Computed values

At the r²SCAN+rVV10 level, the band of the umbrella of CH3 bonded to Si (2 modes per cell) at the reacting site after the step O-H* + O-SiMe2(NMe2)* → (O)2SiMe2* + HNMe2 (earlier: SiMe2(NMe2)2 binds at O-H and loses NMe2 as HNMe2) on a-SiO2 with 4.1 surface OH sites per nm² (in-plane cell area of 1.5 nm²) (remark: not checked against measurements; one small patch, and a learned potential made the glass; the product may have lower forms) shows an infrared intensity per cell for polarization perpendicular to the surface of 33 km/mol. According to DFT (PBEsol), the band of the bend of SiH bonded to three Si (mixed with the twist of SiH2 bonded to C and Si; 5 modes per cell) at the reacting site before the step SiH2CH3* → SiH* + CH4(g) (at two bonded surface atoms (Si-SiH2CH3 and Si-H)) on otherwise hydrogen-covered silicon (110) face (in-plane cell area of 1.3 nm²) (remark: not checked against measurements) has an infrared intensity per cell for polarization perpendicular to the surface of 1.9 km/mol.